{"compound": "NbAs2", "space_group": "C2/m", "system": "(100) surface, 4.1 Å film", "method": "GGA-PBE", "workfunction [eV]": 5.0}
{"compound": "MnP-type platinum monosilicide (010)", "system": "5.5 Å thick", "measured": "PtSi (Pnma): work function 5.4 eV (300 K)", "method": "GGA-PBE", "workfunction [eV]": 4.8}